1. Ba2MgAu3As4 [P-4m2]: DFT-r2SCAN size of the Mg NMR quadrupolar coupling CQ 0.194 MHz, highest zero-field quadrupole resonance frequency of the Mg nuclei 0.058 MHz
2. triclinic CsHg2TiI8 [P-1, no. 2]: r²SCAN+U+rVV10 size of the Hg NMR quadrupolar coupling CQ 222 MHz, highest zero-field quadrupole resonance frequency of the Hg nuclei 125 MHz